Formula & Symmetry & System & Theory & Remark & Result & experimental value \\
\hline
ordered Sr0.5Ca0.5Ru2P2 & Cmmm & - & GGA-PBEsol & - & bulk modulus 93 GPa & - \\
GaIn2Sc4N7 & R3m & - & r2SCAN+D3(BJ)-ATM & - & computed minimum direct band gap 2.008 eV & - \\
baddeleyite-type TiO2 & P21/c & - & HSE & - & computed band gap 3.8 eV & TiO2 (anatase, I41/amd): band gap 3.2 eV (bulk) \\
InAlSe3 & C2/m & - & vdW-DF-cx & - & ΔH_f -0.6 eV/atom & - \\
Ta2Nb5 & I4/mmm & - & GGA-PBEsol & - & ΔH_f 0.0 eV/atom & - \\
Zn3InGaS6 & R3m & - & LDA & doubtful: the cells may differ in a second way, such as a distortion that only some of them made, so their differences needn't come from the stated change & ΔH_f -0.8 eV/atom & - \\
ZnNiPdSr & R3m & - & HSE & - & average DOS within approximately ±0.2 eV of the Fermi level 0.404 states/eV per atom; Fermi velocity averaged over the Fermi surface 6.442 10⁵ m/s & - \\
Cd2Lu & P6/mmm & - & HSE & - & computed band gap 0.0 eV & - \\
MgSr2Se3 & Immm & - & LAK & - & harmonic average of the effective mass of holes over crystal directions 0.528 m_0; median optical excitation energy 6.516 eV & - \\
ZnHg2Be3S6 & P3m1 & -1.2% biaxial strain in the (0001) plane & r2SCAN+D4+SOC & - & computed band gap 0.5 eV & - \\
GaAl4As3Sb2 & R3m & - & GGA-PBEsol & - & lowest zone-centre optic mode frequency (negative when imaginary) 37.19 cm-1; average lattice thermal conductivity at 300 K 25.30 W/(m K); lattice thermal conductivity perpendicular to the c axis at 300 K 29.98 W/(m K); average lattice thermal conductivity of the isotopically pure crystal at 300 K 25.64 W/(m K) & - \\
WTiMo2Te8 & Pmm2 & at 2 GPa & rVV10 & - & volume per atom 26 Å^3/atom & - \\